First-principles data

the reaction AlH2(N(CH3)2)* → AlH(N(CH3)2)* + H* on W(110); r2SCAN+rVV10//rev-vdW-DF2 (remark: this method puts whole depositions too far uphill); reaction energy with each species adsorbed separately -0.23 eV
low-density a-InGaZnO4 (ρ = 5.53 g/cm³), O atom (bonded to 2 Ga and 1 Zn; 2.92 Å from the defect) at an O vacancy holding two H (charge +2; as one H on metal and a hydroxyl; the missing O was bonded to 2 In and 1 Zn; nearest metals In at 2.1 Å, In at 2.1 Å, Zn at 2.6 Å, Zn at 3.6 Å and Zn at 3.6 Å); r2SCAN (remark: not checked against measurements; a learned potential made the glass; without the cell's charged background, about 0.2 eV higher per unit of positive charge; with the core hole its sign may differ); initial-state O 1s core-level shift (CLS) from the mean O binding energy in the defect-free film 0.65 eV; O 1s binding energy shift in the initial-state approximation, relative to the same atom without the defect 0.33 eV
bare Si(001)-2×1 surface with one As atom buried just below the reaction site, reaction AsH3(g) → AsH2* + H* (dissociative adsorption) at the two atoms of one dimer (bare Si and bare Si), lateral cell area of 2.36 nm²; r2SCAN+rVV10; d_As-Si (new bond, final state) 2.38 Å; d_H-Si (new bond, final state) 1.49 Å
GeMe4 adsorbed on bare Cu(111), coverage 1.14 per nm², intact; rev-vdW-DF2 (remark: the same calculation in r2SCAN+rVV10 missed its lab check); E_ads (negative for stable adsorption) -0.37 eV
clean Si(100) surface with the p(2×2) buckled-dimer reconstruction, one impact of a neutral 5 eV F atom, incident along the normal, on a line that passes 1.79 Å from Si at the top and 0.84 Å from Si 1.4 Å below the top, slab at 0 K; RPBE on r2SCAN geometries (remark: not checked against measurements; one trajectory, not a mean); lasting energy change (of the relaxed slab holding the F and whatever left it, at rest, over the untouched slab and the free projectile) -0.44 eV
one excess Ni atom in hydrogenated a-SiN at 20 at.% H, net charge +1, Fermi energy at midgap, cell average over ground-state sites; HSE06 on r2SCAN geometries (remark: not checked against measurements; the glass is a bond-switching model); solution energy relative to an isolated Ni atom -2.59 eV
an isolated pair of neutral He and W atoms, lowest electronic state found, spin-unrestricted; scalar-relativistic LDA (remark: unlike r2SCAN's); N_α − N_β at R = 0.5 Å 0.00; N_α − N_β at R = 0.6 Å 0.00; N_α − N_β at R = 0.7 Å 0.00; N_α − N_β at R = 0.8 Å 0.00; N_α − N_β at R = 0.9 Å 0.00; N_α − N_β at R = 1 Å 0.00
gas-phase SiClBrI2 fragmenting into SiClBrI and atomic iodine; ωB97M-V//ωB97X-D3(BJ) (remark: not checked against measurements); bond dissociation energy at 0 K 2.92 eV
diamond (C), O–N complex (O_C–N_C), lowest-energy configuration for each charge state; r2SCAN; V_rel (q = 0) 3.8 Å3; minimum dE_f/dε over defect orientations for biaxial tensile strain in the (001) plane, charge state 0 -258 meV/%; largest (most positive or least negative) strain derivative of the formation energy among defect orientations, (001) biaxial tension, q = 0 -56 meV/%; minimum ∂E_form/∂ε over orientations, uniaxial tension along [110] with lateral relaxation, charge state 0 -167 meV/%; rate of change of the formation energy with uniaxial-stress tensile strain along [110], q = 0, highest value over orientations 103 meV/%
the aqueous cleavage of the W-O bond of WO2(OH)-OWO2OH (a cluster model of WO3) by HF2⁻ with NH4⁺, 3 further explicit waters, etchant at 1 mol/L, its parts already together, a path on which the metal first binds the new group; ωB97M-V/SMD//B3LYP-D4 (remark: this method missed its lab check; the change with temperature is unreliable; the metal has fewer neighbors than in many solids, so may react far more easily than its film; the metal may hold too few waters; ωB97M-V's barriers on metals are below measured ones; forms with a further bridge, which can be much lower, were left out); activation free energy at 80 °C (largest rise from the reactants or any earlier minimum) 49.5 kJ/mol; decadic logarithm of the Eyring–Polanyi rate per bond in s⁻¹ at 80 °C with the pre-formed etchant complex at 1 mol dm⁻³ 5.5
MoCl5 on the Mo/Si-terminated (110) surface of tetragonal MoSi2; RPBE//rev-vdW-DF2 (remark: the same calculation in rev-vdW-DF2 missed its lab check); adsorption energy (negative values indicate binding) -3.82 eV; reaction energy of formation from solid molybdenum, gaseous HCl and gaseous H2 -4.30 eV
gaseous hexamethyldisilazane (SiMe3(NHSiMe3)), Si atom (bonded to N and 3 C; one of 2 alike), isolated molecule; r2SCAN on r2SCAN+rVV10 geometries; atoms-in-molecules (AIM) charge on Si in the ground state 2.87 e; final-state Bader charge of Si, including the core-hole charge 2.19 e
interstitial O in a metal/insulator/metal stack of amorphous Al2O3 between W(110) electrodes, with 6.2 more O per nm², 1.3 Å from the outermost electrode layer at interface 2, areal density 8.8×10¹³ cm⁻²; LAK (remark: one site in one model; unstable Bader basins); change in the electrode's Bader electron count caused by the defect -1.16; net Bader charge of the O atom -1.39 e
bare Ru(0001), reaction Hf(OiPr)4 → C12H27HfO4* + H* (by C-H scission; Hf(OiPr)4 = tetraisopropoxohafnium), 1.57 nm² cell; rev-vdW-DF2//r2SCAN+rVV10 (remark: not checked against measurements); final-state energy with products adsorbed, relative to reactants at infinite separation -2.85 eV
Rh (Fm-3m, No. 225), free-standing wire, 0.83 nm across and running along [100],, 15 atoms per unit cell; RPBE on rescaled r2SCAN geometries (remark: functionals differ widely on its moments); largest local magnetic moment on any atom 0.90 μB; minimum local magnetic moment (negative if antiparallel to the largest) 0.39 μB; net magnetic moment per 15-atom cell (sum of atomic moments) 10.30 μB
(0001) surface of β-Si3N4 bearing 6.0 NH2 and 6.0 NH per square nanometer, band of the bend of NH bonded to two Si (the higher in wavenumber of 2 such; 2 modes per cell) at the reacting site before the step N-H* + MoF6 → N-MoF5* + HF, A_cell = 1.5 nm²; PBEsol (remark: not checked against measurements); infrared intensity per cell for polarization perpendicular to the surface 18 km/mol
cubic BAs (F-43m, No. 216), Cl interstitial defect (Cl_i); DD-RSH-CAM (remark: a lower state may be missing; not converged with the cell's size; this method missed its lab check); acceptor ionization energy (0/−) 1.28 eV; (0/−) level's depth below the conduction band minimum 0.51 eV
cyclo[CH(CH3)CH2CH2CH2CH2CH2]* + * → cyclo[C(CH3)CH2CH2CH2CH2CH2]* + H* over Mo(110); RPBE//rev-vdW-DF2 (remark: the reactant is unbound in this method, so this means little); E_a from the adsorbed reactant 1.32 eV
the gas-phase dissociative ionization e⁻ + Si(NMe2)3(OMe) → Si(NMe2)2(OMe) + NMe2⁺ + 2 e⁻; B2GP-PLYP-D3(BJ)//ωB97X-D3(BJ) (remark: not checked against measurements; a ground state's spin is unsure; the ion is taken intact, though it has a lower isomer); thermodynamic threshold (T = 0 K) 13.08 eV
aqueous conversion of [ZnCl2(H2O)2] (tetrahedral, singlet) to [ZnCl2(H2O)3] (trigonal bipyramidal, singlet), reaction balanced with liquid water; PBE0-D3(BJ)/SMD//B3LYP-D4 with no outer waters (remark: not checked against measurements); standard Gibbs free energy change at 25 °C 6.1 kJ/mol
amorphous SiOCN containing 11 atomic percent hydrogen (modeled as Si40O40N18C10H14), reaction Si-O + NH3 → Si-NH2 + H-O of one molecule with one Si-O bond, averaged over 3 representative bonds; rev-vdW-DF2 on r2SCAN+rVV10 geometries (remark: barely checked against measurements; the glass is a bond-switching model; probably about 0.2 eV too low, to judge by coupled cluster on molecules; at some sites the attacked bond doesn't fully break; at some sites the search may have missed a lower form); saddle-point energy (isolated molecule + pristine glass taken as zero) 2.09 eV; barrier to reaction from the molecule's energetically most favourable state beside the bond 2.63 eV
antiferrodistortive SrTiO3, titanium–oxygen divacancy (V_Ti–V_O), charge -2, on the O site with 2 Ti at 1.96 Å and 4 Sr at 2.67 to 2.85 Å; r2SCAN (remark: such values missed their lab check, which had only other elements); Ti 2p initial-state CLS (binding-energy scale, perfect-crystal reference) of one atom at a distance of 3.9 Å from the defect centre -0.62 eV; initial-state Ti 2p core-level binding-energy shift relative to the perfect crystal, averaged over 3 atoms 4.0 Å from the defect center -0.64 eV; Ti 2p initial-state CLS (binding-energy scale, perfect-crystal reference) of one atom at a distance of 4.9 Å from the defect centre -0.57 eV
amorphous SiO2 with 4.1 OH per nm², HfCl4 adsorbed on a full inhibitor layer of methanesulfonic acid (bound by MeSO3H + OH* → CH3SO3* + H2O; 3.4 per nm²), less one molecule per cell,, 1.45 nm² cell; transition-state theory on ωB97M-V//r2SCAN+rVV10 (remark: not checked against measurements; one patch of a glass that a learned potential made; the slab has a lower form; with estimated vibrations); activation energy for molecular desorption from the Arrhenius equation at 250 °C 1.41 eV; log10 of the rate coefficient for molecular desorption in s⁻¹ at 150 °C 1.1; log10 of the rate coefficient for molecular desorption in s⁻¹ at 250 °C 4.3; log10 of the rate coefficient for molecular desorption in s⁻¹ at 350 °C 6.5
the gas-phase dissociative electron attachment e⁻ + Et2S2 → CH3CH2S⁻ + CH3CH2S, parent molecule: diethyl disulfide; PBE0-D3(BJ)//ωB97X-D3(BJ) (remark: not checked against measurements); thermodynamic threshold (T = 0 K) 0.98 eV